DFT results

1. Ni2PtAl3 (P3m1), -1% biaxial strain in the (10-10) plane: DFT (LDA) theoretical E<sub>g</sub> 0.00 eV
2. MgLa<sub>3</sub>Fe (Pm-3m, No. 221): DFT (PBEsol) density of states within about 0.2 eV of the Fermi energy 1.077 states/eV per atom